{"formula": "ReMoS2Te2", "sg": "P3m1", "case": "+2% biaxial strain in the (0001) plane, other dimensions held", "xc": "optB88-vdW", "density of states within about 0.2 eV of the Fermi energy [states/eV per atom]": 0.656, "elastic strain energy [meV atom⁻¹]": 6.583, "⟨σ_∥⟩ (tension positive) [GPa]": 2.254}